First-principles data

* TaHfB4 [P6/mmm], (11-20) surface, 9.3 Å film: DFT-r2SCAN work function 4.87 eV
* Zr2Hf3CN4 [I4mm], (110) surface, 9.1 Å film: DFT-r2SCAN computed band gap 0.00 eV
* Mg3Y3PtCuAl [P3]: TASK density of states within about 0.4 eV of the Fermi level 0.609 states/eV per atom
* Ag3Au2 [R-3m], (0001) surface, 11.8 Å film: EAM (force field) surface energy 0.78 J/m²
* Cd2ZnSeTe2 [Cmc21]: DFT (LDA) (remark: doubtful: it includes the strain energy of another functional's geometry) formation energy -0.41 eV per atom
* In4GaP5 [I-4m2]: DFT-r2SCAN formation energy -0.39 eV per atom
* In4Sc4Y5 [P-1], Hf on the Sc site, 1 in 8: DFT-r2SCAN lattice constant a 4.753 Å, lattice constant b 8.848 Å, lattice constant c 9.084 Å, mean distance from the doped site to its 12 nearest neighbours 3.277 Å, change in volume per atom -0.730 %
* cubic Rb2TiF6 [Fm-3m], neutral O interstitial, 36-atom cell: HSE12s computed widest gap near the Fermi level 5.822 eV, computed gap between filled and empty levels 5.822 eV
* IrPTe [P213]: SG4 (remark: doubtful: it includes the strain energy of another functional's geometry) formation energy -0.57 eV per atom
* CoAl2S4 [I41/amd]: GAM (remark: not the ground state) largest spin moment on one atom 2.342 μB
* 6R-TaSe2 [R3m], Pb substituting for Ta (site 2 of 2), 1 in 8: DFT-r2SCAN (remark: doubtful: it includes the strain energy of another functional's geometry) substitution energy 3.70 eV
* Cd2CsBO3Cl2 [R32]: DFT-PBEsol hole mass (harmonic mean over directions) 2.098 m_e
* Y3MoC3 [Cmcm], neutral Mo-on-Y antisite (site 1 of 2), 28-atom cell: DFT-r2SCAN density of states within about 0.4 eV of the Fermi level 0.353 states/eV per atom
* Pd2Au3Sn2 [C2/m], (110) surface, 9.8 Å film: vdW-DF3-opt2 work function 4.72 eV
* HfGeO4 [P4/nbm]: DFT-PBEsol (remark: without LO-TO splitting) highest zone-center phonon frequency 790 cm⁻¹
* Cs2Ga2AsPO [Cm]: OFR2 formation energy -0.91 eV per atom